r²SCAN shifted to the HSE06 gap predicts that KAl₉O₁₄ [P2₁/c] has an onset of direct absorption at 1 per μm of 6.50 eV, a computed onset above band gap of 0.44 eV, an onset of direct absorption at 10 per μm of 7.62 eV, a direct absorption at 589 nm of 0.00 per μm and an efficiency of an ideal solar cell 0.5 μm thick by direct absorption of 0.0 %.